Q: What does DFT-r2SCAN give for CaZrSe<sub>2</sub> (space group P6<sub>3</sub>/mmc, No. 194)?
A: The total magnetic moment per atom is 0.00 μB/atom.

Q: What does DFT-HSE06 give for Ba<sub>2</sub>PbPoO<sub>6</sub> (space group C2/m, No. 12)?
A: The calculated energy band gap is 0.93 eV.

Task: estimate the DFT-HSE06 result for Si<sub>4</sub>As<sub>2</sub>S<sub>11</sub> (space group Amm2, No. 38).
Answer: calculated energy band gap 3.12 eV

Task: estimate the r²SCAN+rVV10 result for Rb<sub>6</sub>La<sub>2</sub>I<sub>7</sub>Br<sub>5</sub> (space group P1, No. 1).
Answer: signed distance to the hull of all other phases (positive above) 41 meV/atom

Q: What does DFT-r2SCAN give for La2MnO4 (space group Cmce)?
A: The density is 6.46 g/cm^3, the signed distance to the hull of all other phases (positive above) is 83 meV/atom and the cohesive energy (E<sub>coh</sub>) is 6.31 eV/atom.

Q: What does r²SCAN+U give for AcBi<sub>2</sub>NiTcO<sub>9</sub> (space group P2<sub>1</sub>, No. 4)?
A: The ΔH<sub>f</sub> is -1.89 eV/atom.

Task: estimate the DFT-PBE result for Lu<sub>3</sub>Pt<sub>5</sub>Si (space group P-62m, No. 189).
Answer: volume 18.5 A^3/atom

Task: estimate the G0W0@r²SCAN result for Rb<sub>2</sub>SnAs<sub>2</sub> (space group Ibam, No. 72).
Answer: minimum direct band gap E<sub>g</sub> (G0W0 on r2SCAN) 2.20 eV and G₀W₀/r²SCAN gap difference E<sub>g</sub>(direct) − E<sub>g</sub>(fundamental) 0.26 eV

Q: What does PBE0 give for LaZrF<sub>7</sub> (space group Cmcm, No. 63)?
A: The volume is 19.8 A^3/atom.

Experiment gives VO2 (P42/mnm) a formation enthalpy of -713 kJ/mol (tetragonal).
Q: What does DFT-PBE give for rutile VO<sub>2</sub>?
A: The ΔH<sub>f</sub> is -2.34 eV/atom.

Task: estimate the PBEsol+DMFT at 600 K with U = 6 eV and J = 0.82 eV result for YMnBr (space group P-3m1, No. 164) (u: 6.0, j: 0.82, double counting: following, kelvin: 600).
Answer: DMFT magnetic-ion character of the band-edge states (lesser of the two edge values, 0 if there is no gap or a broad band defines it) 0.0 %

Q: What does r²SCAN+U give for Li<sub>4</sub>Cr<sub>3</sub>F<sub>12</sub> (space group Pnnn, No. 48)?
A: The ΔH<sub>f</sub> is -3.04 eV/atom.

Q: What does r²SCAN+rVV10 give for Bi<sub>4</sub>SnTe<sub>7</sub> (space group P-3m1, No. 164)?
A: The volume is 34.5 A^3/atom.

Q: What does DFT-HSE06 give for Mg<sub>4</sub>Ni<sub>2</sub>TiO<sub>8</sub> (space group I4/mmm, No. 139)?
A: The ΔH<sub>f</sub> is -2.52 eV/atom.

Q: What does DFT-r2SCAN give for U<sub>2</sub>Pt<sub>2</sub>In (space group P4/mbm, No. 127) (no spin)?
A: The compression modulus is 147 GPa.

Task: estimate the DFT-r2SCAN result for MnReO4 (space group P-1).
Answer: density 7.58 g/cm^3 and cohesive energy (E<sub>coh</sub>) 5.53 eV/atom

Q: What does DFT-r2SCAN give for Fe<sub>2</sub>IrSi (space group P4/nmm, No. 129)?
A: The density is 11.43 g/cm^3, the signed distance to the hull of all other phases (positive above) is -22 meV/atom, the cohesive energy (E<sub>coh</sub>) is 5.68 eV/atom and the electronic DOS g(E<sub>F</sub>) is 0.25 per eV per atom.

Q: What does r²SCAN+U+rVV10 give for LiCr3O8 (space group Pnnm)?
A: The total magnetic moment per atom is 0.00 μB/atom.

Task: estimate the DFT-r2SCAN result for Tl<sub>2</sub>VO<sub>2</sub>(AsO<sub>4</sub>) (space group Pmc2<sub>1</sub>, No. 26).
Answer: calculated energy band gap 2.69 eV

Q: What does DFT-HSE06 give for Cs3TlTeS (space group P21/m)?
A: The calculated energy band gap is 2.51 eV.

Task: estimate the DFT-r2SCAN result for BaCaCu (space group P6<sub>3</sub>/mmc, No. 194).
Answer: density 3.52 g/cm^3, signed distance to the hull of all other phases (positive above) 33 meV/atom, cohesive energy (E<sub>coh</sub>) 2.71 eV/atom and electronic DOS g(E<sub>F</sub>) 0.83 per eV per atom

Task: estimate the r²SCAN+rVV10 result for Ni<sub>3</sub>ReO<sub>6</sub> (space group R3, No. 146).
Answer: site magnetic moment (max.) 1.54 μ_B, magnetisation μ<sub>0M</sub> 0.12 T, magnitude of the spin polarisation of the Fermi-level density of states 100 % and energy advantage of parallel spin alignment over the best alternative arrangement -18.4 meV per magnetic atom

Q: What does DFT-r2SCAN give for Ni<sub>2</sub>Au<sub>7</sub>Ga<sub>3</sub> (space group Pmmm, No. 47)?
A: The volume is 15.8 A^3/atom.

Task: estimate the HSEsol result for KHgP (space group P-6m2, No. 187).
Answer: volume 27.3 A^3/atom

Task: estimate the DFT-r2SCAN result for Mg<sub>6</sub>CdPb<sub>3</sub> (space group P-3m1, No. 164).
Answer: ΔH<sub>f</sub> -0.08 eV/atom

Q: What does r²SCAN+rVV10 give for RbCoGe<sub>2</sub>O<sub>6</sub> (space group C2/c, No. 15)?
A: The volume is 12.8 A^3/atom.

Q: What does DFT-PBE give for HfRuSi (space group Ima2)?
A: The total magnetic moment per atom is 0.00 μB/atom.

Task: estimate the DFT-r2SCAN result for BaYFe2O6 (space group Pc).
Answer: ΔH<sub>f</sub> -2.47 eV/atom

Task: estimate the DFT-PBE result for LaPtSb (space group P6<sub>3</sub>/mmc, No. 194).
Answer: volume 25.7 A^3/atom

Q: What does DFT-r2SCAN give for GdRu<sub>5</sub>Si<sub>3</sub>B (space group P4/nmm, No. 129)?
A: The volume is 14.2 A^3/atom.

Task: estimate the DFT-r2SCAN result for La<sub>4</sub>Cr<sub>3</sub>Ru<sub>3</sub>O<sub>18</sub> (space group P-3, No. 147).
Answer: volume 12.2 A^3/atom

Task: estimate the DFT-r2SCAN result for Zr<sub>2</sub>Co<sub>3</sub>Sb<sub>2</sub> (space group P-4m2, No. 115).
Answer: total magnetic moment per atom 0.43 μB/atom